ruthenium monosilicide (Pm3̄m), interstitial iodine (Iᵢ), most stable configuration, I on the site of a displaced Si atom, 8 Ru and 7 Si neighboring I, host Si left off lattice positions / r2SCAN / ħω_min of the three I normal modes (frozen host): 21 meV / second-lowest of the three local vibrational mode energies of I (host atoms fixed): 22 meV / energy of the highest of the three local vibrational modes of I in a frozen host lattice: 22 meV
OsAl (Pm3̄m), interstitial iodine (Iᵢ), most stable configuration, I on the site of a displaced Al atom, 8 Os and 7 Al neighboring I, host Al left off lattice positions / r2SCAN / ħω_min of the three I normal modes (frozen host): 22 meV / second-lowest of the three local vibrational mode energies of I (host atoms fixed): 25 meV / energy of the highest of the three local vibrational modes of I in a frozen host lattice: 27 meV